Formula  Symmetry  Case  Functional  Remark  Substitution energy [eV]
hexagonal GeSb4Te7  P-3m1  W substituting for Sb (site 2 of 2), 1 in 16  rVV10  -  2.02
orthorhombic dicadmium stannate  -  Be on the Sn site (BeSn), on 1 of 4 sublattice sites  r2SCAN+D3(BJ)  doubtful: the cell isn't fully relaxed  3.63
monoclinic ordered Sn0.1875Si0.8125  Cm  As on the Si site (AsSi) (site 5 of 13), on 1 of 26 sublattice sites  GGA-PBEsol  doubtful: it relaxed to a cell whose proportions differ from the given one's by over 8%  0.38
orpiment (arsenious sulfide)  -  Te on the S site (TeS) (site 1 of 3), on 1 of 24 sublattice sites  LDA  doubtful: it includes the strain energy of another functional's geometry  0.49
beta-niobium hemicarbide  P-31m  N on the C site (NC) (site 2 of 2), on 1 of 9 sublattice sites  HSE  -  -1.37
Li2LaAlO4  I-42m  Cd substituting for Li, 1 in 8  r²SCAN  doubtful  4.75
Ti2In3  P4/m  V substituting for Ti, 1 in 12  HSE  -  -0.19
tetragonal TiPd2  I4/mmm  Cd on the Ti site (CdTi), on 1 of 9 sublattice sites  r2SCAN+D3(BJ)-ATM  -  1.24
tetragonal MnPd5As  P4/mmm  Ge on the As site (GeAs), on 1 of 4 sublattice sites  HSE  -  0.02
cubic TiMo2Al  F-43m  Ni on the Al site (NiAl), on 1 of 16 sublattice sites  LDA  doubtful: it includes the strain energy of another functional's geometry  -0.20
monoclinic CdZn3S2Te2  Cm  Cu on the Zn site (CuZn) (site 6 of 6), on 1 of 12 sublattice sites  HSE  doubtful: it includes the strain energy of another functional's geometry  1.31
Ba6Ni5O15  R32  Ag substituting for Ni (site 2 of 3), 1 in 5  r²SCAN  -  3.91
trigonal BaTiAs2O8  P-3  N on the O site (NO) (4-fold site), on 1 of 24 sublattice sites  r2SCAN+rVV10  -  5.33
orthorhombic Zn6SSe5  Pmm2  Te on the Se site (TeSe) (site 2 of 3), on 1 of 10 sublattice sites  TM  doubtful: it includes the strain energy of another functional's geometry  0.67
Rh5Pt7  C2/m  Pd substituting for Pt (next to 6 Pt and 6 Rh), 1 in 21  optB88-vdW  doubtful: it includes the strain energy of another functional's geometry  0.11
Sc2AgGa  P4/mmm  Sn substituting for Ga, 1 in 8  r²SCAN  -  0.20
stannite-type Cu2HgGeS4  -  Pt on the Cu site (PtCu), on 1 of 8 sublattice sites  LDA  doubtful: it includes the strain energy of another functional's geometry  1.47
hexagonal Ti4GaC2Se  P-6m2  Nb on the Ti site (NbTi) (site 2 of 2), on 1 of 16 sublattice sites  HSE  -  0.22
PtPd3Te8  P-3m1  Fe substituting for Pd (site 2 of 2), 1 in 9  r2SCAN+rVV10  -  1.23
cubic CoPt3  Pm-3m  Ti on the Co site (TiCo), on 1 of 8 sublattice sites  LDA  doubtful: it includes the strain energy of another functional's geometry  -3.23
β-Ti3Au  Pm-3n  As substituting for Au, 1 in 8  OFR2  doubtful: it includes the strain energy of another functional's geometry  -0.73
orthorhombic ZrTiPt2Si2  Pmc2_1  Cu on the Pt site (CuPt) (next to 2 Pt, 4 Si, 4 Ti and 2 Zr), on 1 of 8 sublattice sites  OFR2  doubtful: it includes the strain energy of another functional's geometry  1.55
Si8Ge3Sn5  P1  C substituting for Sn (next to 1 Ge and 3 Si), 1 in 10  GGA-PBEsol  doubtful: it includes the strain energy of another functional's geometry  2.13
Ca2PtAu  Amm2  Ni substituting for Pt, 1 in 6  SevenNet-0 (machine-learned potential)  -  1.66